{"formula": "TaTi3C4 (tantalum titanium carbide)", "sg": "Cmmm, No. 65", "case": "neutral native C interstitial (C(i)), 32 atoms per supercell", "xc": "PBEsol+DMFT", "largest long-lived d-shell local moment in the paramagnetic state [μ_B]": 0.068, "largest instantaneous d-shell magnetic moment [μ_B]": 1.511}
{"formula": "Ti6Ni2N (titanium nickel nitride)", "sg": "C2/m, No. 12", "xc": "PBEsol+DMFT", "largest long-lived d-shell local moment in the paramagnetic state [μ_B]": 0.199, "largest instantaneous d-shell magnetic moment [μ_B]": 1.683, "mass enhancement m*/m": 1.246}
{"formula": "Zr3TiFe4H4", "sg": "Fmm2", "xc": "PBEsol+DMFT", "largest long-lived d-shell local moment in the paramagnetic state [μ_B]": 0.850, "largest instantaneous d-shell magnetic moment [μ_B]": 1.855, "mass enhancement m*/m": 2.327}
{"formula": "Ti4CoBi2 intermetallic", "sg": "I4/mcm, No. 140", "case": "(101) surface, film 6.5 angstroms in thickness", "xc": "PBEsol+DMFT", "largest long-lived d-shell local moment in the paramagnetic state [μ_B]": 0.425, "largest instantaneous d-shell magnetic moment [μ_B]": 1.738, "mass enhancement m*/m": 1.308}
{"formula": "Y6NiSiGe", "sg": "P-6, No. 174", "xc": "PBEsol+DMFT", "largest long-lived d-shell local moment in the paramagnetic state [μ_B]": 0.067, "largest instantaneous d-shell magnetic moment [μ_B]": 1.046, "mass enhancement m*/m": 1.029}
{"formula": "SrCuCrAs2 (strontium copper chromium arsenide)", "sg": "I-4m2, No. 119", "case": "Ba substituting for Sr (Ba(Sr)), 1 in every 5 substituted", "xc": "PBEsol+DMFT", "largest long-lived d-shell local moment in the paramagnetic state [μ_B]": 3.203, "largest instantaneous d-shell magnetic moment [μ_B]": 3.540}
{"formula": "Ir5Ni intermetallic", "sg": "Pm, No. 6", "xc": "PBEsol+DMFT", "largest long-lived d-shell local moment in the paramagnetic state [μ_B]": 0.169, "largest instantaneous d-shell magnetic moment [μ_B]": 1.067, "mass enhancement m*/m": 1.139}
{"formula": "MnNiP", "sg": "P4/nmm", "xc": "PBEsol+DMFT", "largest long-lived d-shell local moment in the paramagnetic state [μ_B]": 3.101, "largest instantaneous d-shell magnetic moment [μ_B]": 3.362}
{"formula": "PtNi5Se8 (platinum nickel selenide)", "sg": "I-4m2, No. 119", "case": "neutral Ni vacancy defect (v(Ni)) (4-fold site), 28 atoms per supercell", "xc": "PBEsol+DMFT", "largest long-lived d-shell local moment in the paramagnetic state [μ_B]": 0.119, "largest instantaneous d-shell magnetic moment [μ_B]": 1.089}
{"formula": "CoPtPdCu intermetallic", "sg": "P4mm, No. 99", "xc": "PBEsol+DMFT", "largest long-lived d-shell local moment in the paramagnetic state [μ_B]": 1.761, "largest instantaneous d-shell magnetic moment [μ_B]": 1.953}
{"formula": "W2CrSe4Te2", "sg": "P3m1, No. 156", "xc": "PBEsol+DMFT", "remark": "not the ground state", "largest long-lived d-shell local moment in the paramagnetic state [μ_B]": 0.294, "largest instantaneous d-shell magnetic moment [μ_B]": 2.180}
{"formula": "δ′-Ti2N", "sg": "I41/amd", "case": "(101) surface, 3.7 Å film", "xc": "PBEsol+DMFT", "largest long-lived d-shell local moment in the paramagnetic state [μ_B]": 0.459, "largest instantaneous d-shell magnetic moment [μ_B]": 1.621, "mass enhancement m*/m": 1.490}
{"formula": "Hf6VC7 (hafnium vanadium carbide)", "sg": "C2/m, No. 12", "xc": "PBEsol+DMFT", "largest long-lived d-shell local moment in the paramagnetic state [μ_B]": 0.225, "largest instantaneous d-shell magnetic moment [μ_B]": 1.744}
{"formula": "MgIrRhAl", "sg": "F-43m", "case": "(110) surface, 4.3 Å film", "xc": "PBEsol+DMFT", "largest long-lived d-shell local moment in the paramagnetic state [μ_B]": 0.132, "largest instantaneous d-shell magnetic moment [μ_B]": 1.085, "mass enhancement m*/m": 1.101}
{"formula": "PdNiGa intermetallic", "sg": "P4/nmm, No. 129", "xc": "PBEsol+DMFT", "largest long-lived d-shell local moment in the paramagnetic state [μ_B]": 0.120, "largest instantaneous d-shell magnetic moment [μ_B]": 0.986}
{"formula": "TiIrZnGa", "sg": "F-43m", "case": "(110) surface, 6.5 Å film", "xc": "PBEsol+DMFT", "largest long-lived d-shell local moment in the paramagnetic state [μ_B]": 0.278, "largest instantaneous d-shell magnetic moment [μ_B]": 1.654, "mass enhancement m*/m": 1.148}
{"formula": "Co3Si (cobalt silicide)", "sg": "I4/mmm, No. 139", "case": "Ga substituting for Si (Ga(Si)), 1 in every 8 substituted", "xc": "PBEsol+DMFT", "largest long-lived d-shell local moment in the paramagnetic state [μ_B]": 0.556, "largest instantaneous d-shell magnetic moment [μ_B]": 1.506}
{"formula": "CaCr2O6 (calcium chromium oxide)", "sg": "C2/m, No. 12", "xc": "PBEsol+DMFT", "largest long-lived d-shell local moment in the paramagnetic state [μ_B]": 0.975, "largest instantaneous d-shell magnetic moment [μ_B]": 1.800}
{"formula": "SrRu2SiP", "sg": "I4mm, No. 107", "xc": "PBEsol+DMFT", "largest long-lived d-shell local moment in the paramagnetic state [μ_B]": 0.070, "largest instantaneous d-shell magnetic moment [μ_B]": 1.405}
{"formula": "Co2NiTe6 (cobalt nickel telluride)", "sg": "P-31m, No. 162", "case": "2D sheet, 1-layer slab", "xc": "PBEsol+DMFT", "largest long-lived d-shell local moment in the paramagnetic state [μ_B]": 0.092, "largest instantaneous d-shell magnetic moment [μ_B]": 1.333, "mass enhancement m*/m": 1.165}
{"formula": "Cr2HfVN4 (chromium hafnium vanadium nitride)", "sg": "R3m, No. 160", "xc": "PBEsol+DMFT", "largest long-lived d-shell local moment in the paramagnetic state [μ_B]": 2.792, "largest instantaneous d-shell magnetic moment [μ_B]": 3.018}
{"formula": "VInF3 (vanadium indium fluoride)", "sg": "Pm-3m, No. 221", "case": "Ti substituting for vanadium (Ti(V)), 1 in every 6 substituted", "xc": "PBEsol+DMFT", "largest long-lived d-shell local moment in the paramagnetic state [μ_B]": 2.951, "largest instantaneous d-shell magnetic moment [μ_B]": 2.990}
{"formula": "Ni6Zn2N (nickel zinc nitride)", "sg": "P4/mmm, No. 123", "case": "Hg substituting for Zn (Hg(Zn)), 1 in every 8 substituted", "xc": "PBEsol+DMFT", "largest long-lived d-shell local moment in the paramagnetic state [μ_B]": 0.235, "largest instantaneous d-shell magnetic moment [μ_B]": 1.025}
{"formula": "Pt5Ni3 intermetallic", "sg": "P4/mmm, No. 123", "case": "Zn substituting for Ni (Zn(Ni)) (site 1 of 2), 8.33% Zn-doped", "xc": "PBEsol+DMFT", "largest long-lived d-shell local moment in the paramagnetic state [μ_B]": 0.340, "largest instantaneous d-shell magnetic moment [μ_B]": 1.044}
{"formula": "Nb4V3C2N5", "sg": "Imm2, No. 44", "case": "Ta substituting for Nb (Ta(Nb)) (site 3 of 4), 12.5% Ta-doped", "xc": "PBEsol+DMFT", "remark": "doubtful: the run may have ended in a false, metastable or unconverged electronic or spin state", "largest long-lived d-shell local moment in the paramagnetic state [μ_B]": 1.799, "largest instantaneous d-shell magnetic moment [μ_B]": 2.349}
{"formula": "Sc3MnAl3Si2 (scandium manganese aluminum silicide)", "sg": "P-62m, No. 189", "case": "(10-10) surface, film 5.7 angstroms in thickness", "xc": "PBEsol+DMFT", "remark": "not the ground state", "largest long-lived d-shell local moment in the paramagnetic state [μ_B]": 2.296, "largest instantaneous d-shell magnetic moment [μ_B]": 2.778}
{"formula": "CaFePN", "sg": "P4/nmm, No. 129", "xc": "PBEsol+DMFT", "largest long-lived d-shell local moment in the paramagnetic state [μ_B]": 0.158, "largest instantaneous d-shell magnetic moment [μ_B]": 1.619, "mass enhancement m*/m": 1.275}
{"formula": "ScCoH3", "sg": "Cmcm", "case": "neutral Sc vacancy, 40-atom cell", "xc": "PBEsol+DMFT", "largest long-lived d-shell local moment in the paramagnetic state [μ_B]": 0.218, "largest instantaneous d-shell magnetic moment [μ_B]": 1.380}
{"formula": "Ru4FeAl3 intermetallic", "sg": "P4/mmm, No. 123", "xc": "PBEsol+DMFT", "largest long-lived d-shell local moment in the paramagnetic state [μ_B]": 2.319, "largest instantaneous d-shell magnetic moment [μ_B]": 2.638}
{"formula": "TaV3Te8 (tantalum vanadium telluride)", "sg": "P-6m2, No. 187", "xc": "PBEsol+DMFT", "largest long-lived d-shell local moment in the paramagnetic state [μ_B]": 0.934, "largest instantaneous d-shell magnetic moment [μ_B]": 2.084}
{"formula": "Sc3Hf3MnTeSe", "sg": "P-6, No. 174", "xc": "PBEsol+DMFT", "largest long-lived d-shell local moment in the paramagnetic state [μ_B]": 0.539, "largest instantaneous d-shell magnetic moment [μ_B]": 1.976, "mass enhancement m*/m": 1.158}
{"formula": "CoNi7 intermetallic", "sg": "P-6m2, No. 187", "case": "Al substituting for Ni (Al(Ni)) (site 1 of 3), 1 in every 21 substituted", "xc": "PBEsol+DMFT", "largest long-lived d-shell local moment in the paramagnetic state [μ_B]": 1.220, "largest instantaneous d-shell magnetic moment [μ_B]": 1.741}